Calculated properties

| Compound | System | Method | Remark | EB(Si 2p3/2) (adsorbate-free surface E_vac = 0, calibrated to one experimental line) [eV] | ΔEB(Si 2p3/2) relative to the substrate line [eV] |
|---|---|---|---|---|---|
| bare Si(100) p(2×2) surface with tilted dimers | surface Si atom (bonded to 3 Si, and to Al of the adsorbate; 0.4 Å below the adsorbate-free surface's top heavy atom) beside intact adsorbed AlCl3, θ = 0.85 nm⁻² | PBEsol ΔSCF on r2SCAN+rVV10 geometries | its lab check passed, but had no case like this | 104.26 | -0.08 |